Simulation summary

## wurtzite AlAs (P63mc), (10-10) surface, 6.9 Å film
DFT (PBEsol) results
⟨dNN⟩: 2.410 angstrom
slab thickness between the outermost nuclei: 5.146 angstrom
shortest interatomic distance: 2.370 angstrom

## rhombohedral antimony tritelluride (Sb2Te3) (R-3m), 2D sheet, 3 layers thick
PBE+D3(BJ) results
⟨dNN⟩: 3.031 angstrom
vertical distance between the top and bottom atoms: 27.27 angstrom
mean interlayer distance: 9.955 angstrom

## SrLaGaO4 (I4mm), (100) surface, 5.8 Å film
DFT (PBEsol) results
⟨dNN⟩: 2.076 angstrom
slab thickness between the outermost nuclei: 4.152 angstrom
shortest interatomic distance: 1.894 angstrom

## MnSiSb2 (P3m1), (11-20) surface, 5.9 Å film
DFT-LDA results
⟨dNN⟩: 2.402 angstrom
slab thickness between the outermost nuclei: 4.088 angstrom
shortest interatomic distance: 1.875 angstrom

## Ga2Al2SiO8 (C2/m), (001) surface, 14.9 Å film
DFT (PBEsol) results
⟨dNN⟩: 1.800 angstrom
slab thickness between the outermost nuclei: 14.31 angstrom
shortest interatomic distance: 1.741 angstrom

## L10 FeNi (P4/mmm), (110) face, slab thickness = 7.1 Å
DFT (PBE) results
⟨dNN⟩: 2.478 angstrom
slab thickness between the outermost nuclei: 5.325 angstrom
shortest interatomic distance: 2.470 angstrom

## In3Al3Se4S2, 2D sheet
r2SCAN meta-GGA results
⟨dNN⟩: 2.439 angstrom
vertical distance between the top and bottom atoms: 5.181 angstrom
lattice parameter along the a axis: 3.815 angstrom
b-axis lattice constant: 19.92 angstrom
average distance from In to its 4 nearest neighbors: 2.644 angstrom
average distance from Al to its 4 nearest neighbors: 2.464 angstrom

## trigonal tellurium, (10-11) face, slab thickness = 9.5 Å
DFT (PBEsol) results
remark: doubtful
⟨dNN⟩: 2.888 angstrom
shortest interatomic distance: 2.864 angstrom

## WNi (P4/mmm), (110) surface, 5.6 Å film
DFT (PBEsol) results
⟨dNN⟩: 2.549 angstrom
slab thickness between the outermost nuclei: 3.646 angstrom
shortest interatomic distance: 2.521 angstrom

## eta-AuSn4 (Ccce), (001) surface, 13.3 Å film
DFT (PBE) results
⟨dNN⟩: 2.836 angstrom
slab thickness between the outermost nuclei: 12.26 angstrom
shortest interatomic distance: 2.754 angstrom

## D022 vanadium trialuminide, (100) face, slab thickness = 7.5 Å
DFT (PBEsol) results
⟨dNN⟩: 2.643 angstrom
slab thickness between the outermost nuclei: 5.769 angstrom
shortest interatomic distance: 2.580 angstrom

## rhombohedral WSSe (R3m), 2D sheet, 3 layers thick
PBE+D3(BJ) results
⟨dNN⟩: 2.453 angstrom
vertical distance between the top and bottom atoms: 15.67 angstrom
mean interlayer distance: 6.202 angstrom